DFT results

Formula; Space group; Case; Functional; Remark; Result
LaCu2Ga3 intermetallic; P6/mmm, No. 191; (10-10) plane strained biaxially by +1.6%, remaining dimensions unchanged; PET-OMat-S (machine-learned potential); -; "E(ε) − E(0) 5.399 meV/atom; mean in-plane stress σ_∥ (positive = tensile) 2.936 GPa"
magnesium yttrium tin nitride MgY2SnN4; I-42m, No. 121; -; GGA-PBEsol; -; "lowest Γ-point phonon frequency excluding acoustic modes (imaginary reported as negative) 159.2 cm^-1; average high-frequency dielectric constant 6.436; directionally averaged long-wavelength refractive index 2.537; n_e − n_o 0.018"
half-Heusler HfIrBi; F-43m; -; B3PW91; doubtful: the run may have ended in a false, metastable or unconverged electronic or spin state; computed smallest valence-to-conduction band gap at the same k-point 0.232 eV
FrKCl2; R-3m; -; LDA (VWN); -; electron effective mass 0.38 m_e
Cu2ZnGeTe4; I-42m; -; r²SCAN; -; lowest Γ-point phonon frequency excluding acoustic modes (imaginary reported as negative) 55.30 cm^-1
Al4PAs3; R3m, No. 160; -1% (0001) biaxial strain; mBJ; -; computed smallest valence-to-conduction band gap at the same k-point 2.920 eV
Ba2AsI; R3m; -; r²SCAN; -; ΔE_f -1.79 eV per atom
Sc2AlGaW2O12; P-3, No. 147; -; GGA-PBEsol; -; "average high-frequency dielectric constant 5.562; directionally averaged long-wavelength refractive index 2.358; n_e − n_o -0.228"